Ca₄PdN₂ [Cmcm, #63], Sc_Ca (4-fold site), on 1 of 16 sublattice sites by r2SCAN (remark: doubtful: the cells may differ in a second way, such as a distortion that only some of them made, so their differences needn't come from the stated change) → doped-site bond distance d_avg, averaged over the 4 nearest neighbours 2.449 Å
HfZr₃N₂ [Amm2, #38], C_N (next to 1 Hf and 5 Zr), on 1 of 8 sublattice sites by r2SCAN → DOS within ~0.4 eV of EF 0.456 states/eV per atom
Zr₂PdCu₃In₂ [P4̄m2, #115], Sn_In, on 1 of 8 sublattice sites by r2SCAN → DOS within ~0.4 eV of EF 0.268 states/eV per atom
KRuO₃ [R3̄m, #166] by HSE06 (remark: doubtful: it includes the strain energy of another functional's geometry) → formation energy -1.09 eV/atom
In₃Au₃PdSn₂ [P3m1, #156] by r2SCAN → DOS within ~0.4 eV of EF 0.333 states/eV per atom
Sc₂CF₂ [R3̄m, #166], sheet, number of layers: 3 by HSE06+D3 → valence band maximum below the vacuum level 5.39 eV
Sr₂HfS₄ [Pbam, #55] by HSE06 → formation energy -2.09 eV/atom
Ga₂Al₃BN₆ [R3, #146], V_B×, 48-atom supercell, referenced to the pure elements by HSE06 → defect formation energy 8.31 eV